Computed values

Th3La2 (Immm, #71) by r2SCAN+rVV10 -> shear elastic modulus 25.2 GPa, modulus of elasticity 62 GPa
TiMoSe2S2 (P3m1) by r2SCAN+rVV10 -> total magnetic moment per atom 0.0 μ_B/atom
Fe3LaO6 (Iba2, #45) by DFT-r2SCAN -> density 5.52 g/cc, ΔE vs. competing phases 119 meV per atom, E_coh 5.62 eV/atom
CrTiGe (I4/mmm, #139) by DFT-r2SCAN -> incompressibility 122 GPa
AlAu6Si (P2/c, #13) by DFT-r2SCAN -> heat of formation -0.1 eV/atom
MoVF8 (P21/c, #14) by r2SCAN+U+rVV10 -> heat of formation -2.8 eV/atom
Cr3GeTe3 (P63/m, #176) by DFT-r2SCAN -> calculated band-gap energy 0.0 eV
CrTaC (P4/nmm, #129) by DFT-r2SCAN -> density 11.40 g/cc, ΔE vs. competing phases 32 meV per atom, E_coh 6.78 eV/atom, total DOS at the Fermi energy 0.33 per eV per atom
TaGaCoS5 (P3m1, #156) by r2SCAN+rVV10 -> atomic volume 18 Å³ per atom
Rh2FeMgSc2 (P-3m1, #164) by DFT-PBEsol -> incompressibility 123 GPa
(111) PdTe7O15 surface (P1, #1) by r2SCAN+rVV10 -> surface energy per unit area 0.6 J m-2
(20-23) Mn3SiB surface (P-6m2, #187) by DFT-r2SCAN -> surface energy per unit area 1.7 J m-2